DFT results

At the DFT (LDA) level, neutral Zr on the Bi site (Zr_{Bi}) in BiZr2Sc2As (I4mm, no. 107) (supercell of 30 atoms) shows a DOS within ~0.4 eV of EF of 0.904 states/eV per atom. According to HISS, Pt4LiCu11 (Amm2) (close pair) has a DOS within ~0.4 eV of EF of 0.220 states/eV per atom. At the DFT (LDA) level, a neutral P-on-Cu antisite (4-fold site) in Zr2Cu2P3 (P-1) (28-atom cell) shows a DOS within ~0.4 eV of EF of 0.351 states/eV per atom. According to r2SCAN+SOC, a (1 0 1) slab of Sn2CuLi2 (I4_1/amd, no. 141) (slab thickness = 8.6 Å) has an electron work function of 3.70 eV. According to LDA+U, CmO2 (Fm-3m, no. 225) has a V/N of 13.0 A^3/atom. According to DFT-HSE06, Hf substituting for Lu in KLi2LuSb2 (P-3m1) (1 in 4) has a calculated max. energy gap near EF of 0.495 eV, a calculated energy separation between the highest filled and lowest empty states of 0.000 eV, a net spin magnetization integrated over the cell of 1 μ_B and a largest single-site spin moment (m_max) of 0.460 μ_B. According to MACE-MPA-0 (machine-learned potential), W4V5Nb (P4/mmm, no. 123) (remark: without LO-TO splitting) has a highest-frequency Γ mode without LO–TO splitting of 296 cm^-1. At the HISS level, VCuK2Se4 (Fddd, no. 70) shows a calculated min. direct gap of 2.392 eV. At the DFT-HSE06 level, 4H hexagonal Ag (remark: doubtful: the k-mesh, or the interpolation on it, may be too coarse) shows a DOS within ~0.4 eV of EF of 0.237 states/eV per atom. At the DFT-PBEsol level, a neutral Ga vacancy (V_{Ga}) (5-fold site) in Ga3Zn4Ba2Si (P-4m2, no. 115) (supercell of 30 atoms) shows a DOS within ~0.4 eV of EF of 0.460 states/eV per atom. According to optB86b-vdW, ReWSe4 (Pmmn, no. 59) has a DOS within ~0.4 eV of EF of 0.384 states/eV per atom. According to DFT (LDA), a (1 0 0) slab of CdLi2SiS4 (I-4, no. 82) (slab thickness = 14.0 Å) (remark: doubtful: it includes the strain energy of another functional's geometry) has a surface energy of 0.64 J/m^2. According to DFT (LDA), a (0 1 0) slab of PdIrSi2 (P2_1/m, no. 11) (slab thickness = 8.8 Å) has a DOS within ~0.2 eV of EF of 0.469 states/eV per atom. According to DFT-HSE06, a neutral P vacancy (V_{P}) in RbPS3 (Immm, no. 71) (supercell of 40 atoms) has an avg. 1NN radial relaxation around the defect (+ outward, − inward) of -0.362 angstrom and a max. displacement of host atoms of 1.721 angstrom. According to rev-vdW-DF2, a neutral S vacancy (V_{S}) (site 2 of 4) in S (P2_12_12_1, no. 19) (relative to the pure elements, supercell of 32 atoms) has a formation energy E_f of 0.18 eV. At the SevenNet-0 (machine-learned potential) level, Sn2Cu9Mg (R-3m, no. 166) shows a polycrystalline shear modulus in the Voigt-Reuss-Hill approximation of 18.30 GPa, a Hill-averaged Young's modulus of 51.78 GPa, an elastic stiffness constant C11 of 139.9 GPa, an elastic stiffness constant C12 of 94.16 GPa, an elastic stiffness constant C13 of 79.72 GPa and an elastic stiffness constant C33 of 128.9 GPa.